DFT results

Crystal & Symmetry & Case & Method & Remark & Result \\
\hline
TaMoS$_2$Se$_2$ & P3m1, no. 156 & under biaxial strain of -4.5% in the (0001) plane, other dimensions fixed & PBE+D3(BJ) & - & calculated E$_g$ 0.0 eV \\
ordered In$_{0.5}$Al$_{0.5}$N & P3m1, no. 156 & - & DFT-LDA & - & V/N 13 Å^3/atom \\
Lu$_6$GaAlC$_2$ & P4/mmm, no. 123 & - & r2SCAN meta-GGA & doubtful & average DOS within approximately ±0.2 eV of the Fermi level 0.106 states/eV per atom \\
ordered Hf$_{0.25}$Zr$_{0.75}$N & P$\bar{3}$m1, no. 164 & pressure: 12 GPa & r2SCAN+rVV10 & - & average DOS within approximately ±0.4 eV of the Fermi level 0.238 states/eV per atom \\